[r²SCAN] In-doped polar orthorhombic HfO₂ (Pca2₁) with In on 6.25% of cation sites and charge-compensating vacancies on 1.56% of O sites, ε = -2% (biaxial), (111) film, Hf₃₀In₂O₆₃ SQS supercell, uniform P reversal, spacer and polar layers trading places (remark: not checked against measurements): transition-state energy for polarization switching, relative to the initial polar state = 46.9 meV per formula unit, E_reversed − E_initial (dopants fixed in place) = 13.5 meV per formula unit, spontaneous polarization P_s (half the switched charge along c) = 51.4 μC/cm2
[r²SCAN] a-In–Ga–Zn–O with cation ratio In:Ga:Zn = 2:1:3, In atom (bonded to 5 O; to 6 O without the defect; 2.41 Å from the defect) at an O vacancy holding two H (charge +2; as one H on metal and a hydroxyl; the missing O was bonded to 3 In and 1 Zn; nearest metals In at 2.0 Å, Zn at 2.3 Å, In at 2.4 Å, In at 2.8 Å and Zn at 2.8 Å) (remark: not checked against measurements; a learned potential made the glass; without the cell's charged background, about 0.2 eV higher per unit of positive charge; with the core hole its sign may differ): initial-state chemical shift of the In 1s binding energy from its mean in the defect-free film = 0.84 eV, initial-state In 1s core-level shift (CLS) from the same atom's binding energy in the pristine structure = 0.55 eV
[a mean-field microkinetic model on RPBE//rev-vdW-DF2 (worse than guessing on published processes)] plasma-free ALD of Ru metal on Ru(10-11) with the ethyl complex CpRu(CO)2(C2H5) and O₃, doses: 10 Pa for 2 s then 100 Pa for 10 s, with 5 s purges (remark: this model missed its lab check; the model has no sink for the precursor's carbon, so any that stays limits growth; saturation is unsure, as dense layers rebuild the surface; no growth of Ru, with solid RuO2 favoured; that may be false, as this functional puts deposition too far uphill): net GPC (Ru, 100 °C) = 0.00 atoms/nm²
[ωB97M-V/C-PCM//B3LYP-D4] HF₂⁻-mediated Sc–O bond scission in the Sc₂O₃ model cluster ScCl₂(H₂O)-OSc(OH)₂(H₂O) in water, explicit solvation by 3 further H2O, 1 mol dm⁻³ etchant, mechanism in which the metal first coordinates the new ligand (remark: this method missed its lab check; the metal has fewer neighbors than in many solids, so may react far more easily than its film; the metal may hold too few waters; ωB97M-V's barriers on metals are below measured ones; forms with a further bridge, which can be much lower, were left out): maximum Gibbs energy rise from the reactants or any minimum to a later transition state at 25 °C = 66.8 kJ/mol, log10 of the pseudo-first-order Eyring rate constant per bond in s⁻¹ at 25 °C and 1 mol/L etchant = 1.1
[r2SCAN with a full core hole] amorphous Ga-Zn oxide (Ga:Zn = 5:1), O atom (neighbours Ga at 1.85 Å (which has 4 O), Ga at 1.90 Å (4 O), Ga at 1.94 Å (3 O); 2.88 Å from the defect) at an O vacancy (charge 0; the missing O was bonded to 2 Ga and 1 Zn; nearest metals Ga at 1.6 Å, Ga at 1.7 Å, Zn at 2.6 Å, Ga at 3.0 Å and Ga at 3.3 Å), 1 eV broadening, energy scale calibrated to ZnO's measured peak (remark: such values missed their lab check; a learned potential made the glass): O K-edge absorption onset at a cross section of 0.25 Mb = 533.25 eV, normalized first moment of the O K-edge XAS spectrum over 528–548 eV = 538.59 eV, position of the only O K-edge absorption peak = 535.1 eV
[r2SCAN ΔSCF on HSE06 geometries] relaxed-Si₀.₂₅Ge₀.₇₅(001)/SiO₂ heterostructure, O atom (bonded to 2 Si at 1.61 to 1.68 Å with an angle of 119°; 3.1 Å from the defect's centre; 0.4 Å into the amorphous SiO2 from the interface) at a Ge dangling bond (backed by two Si and one Ge) (charge -1; 0.9 Å into the Si0.25Ge0.75 from the interface) in a stack (remark: atoms' shifts narrowly missed their lab check; one small model of the interface; the alloy is an ordered stand-in): O 1s CLS vs. mean BE inside defect-free a-SiO₂ = -1.89 eV
[harmonic transition-state theory on rev-vdW-DF2] elementary step AlH(CH₃)₂* ⟶ AlH(CH₃)* + CH₃* on Al₃Ti(110) (Al termination) precovered with 3.6 N(CH₃)₂/nm², in-plane cell area 1.4 nm² (remark: this method missed its lab check on clean surfaces' barriers; the layer rearranges into a higher form than its reference, and a lower one may exist; the saddle has no imaginary mode on a rigid slab): log10 k_b (s⁻¹ per site, unit coverages) at 300 °C = 7.5
[HSE06 on r2SCAN geometries] a-In–Ga–Zn–O with cation ratio In:Ga:Zn = 10:1:1, O atom (bonded to 3 In and 1 Ga; 2.42 Å from the defect) at interstitial H (charge -1; as H on metal; nearest metals In at 1.9 Å, In at 2.1 Å, Ga at 2.3 Å, Ga at 2.6 Å and In at 2.8 Å) (remark: such values missed their lab check; a learned potential made the glass; usually not the lowest form at this charge): ¹⁷O C_Q = -4.01 MHz
[HSE] HfO2 [Pca21], Zr on Hf's site, charge -1, spin 1/2, about C1 symmetry, nucleus: Zr with 7 O at 2.10 to 2.29 Å, part of the defect and with the most spin (remark: hardly checked against measurements for such a metal; much of the isotropic part may be the PAW potential's error; the isotropic part is numerically unsure by about 3 MHz; the electron may be partly the host's own; the orbital term is left out, and may be large; the isotropic part lacks core polarization): ⁹¹Zr Fermi contact term A_iso = 77.6 MHz
[r²SCAN] Sb substituting for Si at the coincidence interface of tetragonal MoSi2(110) with Ru(0001), one solute atom per 1.24 nm², matched at 7:19 surface cells, rotated by 4.2°, Ru strained by 1.6% and 1.3% (remark: this method missed its lab check; an idealized interface, with no sites tried inside the Ru; the conductor would break within itself first): Rice-Wang strengthening energy per solute atom (positive = strengthening, negative = embrittling), solute remaining on the Ru surface = -2.58 eV, Δ(2γ_int), solute on the Ru fracture surface = -0.33 J m⁻²
[HSE] 3C-silicon carbide [F-43m], Au_Si, spin state with total moment 3 μB for defect charge 0 and 2 μB for defect charge -1 (remark: the spin is unsure; such barriers missed their lab check, and real ones can be far lower): Marcus electron-capture barrier, q = 0 = 0.11 eV, classical barrier for hole capture at charge state -1 (configuration-coordinate diagram) = 2.04 eV, E_b (Marcus), hole capture, q = -1 = 1.96 eV
[r²SCAN] GaP (gallium phosphide), O_P–N_P, q = -1: net atomic charge from Bader analysis for one Ga atom 6.0 Å from the center of the defect = 0.78 e, net atomic charge from Bader analysis for one P atom 6.0 Å from the center of the defect = -0.81 e